According to r²SCAN, Y₂NiCu [Amm2] has a lightness in the CIE L*a*b* color space of 80, an a* value of -2, a CIELAB yellow-blue coordinate b* of 5 and a CIELAB chroma of 5.